DFT results

| Compound | Space group | Theory | Formation energy of a 5 nm particle [eV per atom] |
|---|---|---|---|
| Rb2Ba5Hf2O8 | I4mm | r2SCAN+rVV10 | -2.718 |